First-principles data

PET-OMat-S (machine-learned potential) run on SrHfP2 (R3m), Ge-on-P substitution (6-fold site), 1/14 substitution finished: substitution energy E_sub = 2.0 eV
B3LYP run on Bi3Te2S (P-3m1), Ta-on-Bi substitution (next to 3 Bi), 1/18 substitution (remark: doubtful: a missing or small moment may come from starting with too little spin, or none) finished: net spin magnetization integrated over the cell = 0.000 Bohr magnetons, maximum site-projected spin moment = 0.000 Bohr magnetons
r²SCAN+D3(BJ) run on GeS2O8 (C2/m), P-on-O substitution (site 2 of 3), 1/24 substitution (remark: doubtful) finished: a = 9.236 Å, cell parameter along the b axis = 7.233 Å
r²SCAN+rVV10 run on Ni8AgCu4Sn3 (Pmmm), In-on-Sn substitution (site 1 of 2), 1/6 substitution finished: N(E) within ~0.4 eV of EF = 0.450 states/eV per atom